Computed values

reaction Co(acac)2* → Co(acac)* + acac* on Al/Co-terminated CoAl(110), acac: acetylacetonate | rev-vdW-DF2 | length of the breaking Co-O bond in the transition state: 2.75 angstrom | ν‡ (magnitude of the imaginary frequency, fixed slab): 63 cm^-1 | net QTAIM charge on the adsorbate in the transition state: -2.53 e | E$_{ZPE}$(TS) − E$_{ZPE}$(IS): -0.07 eV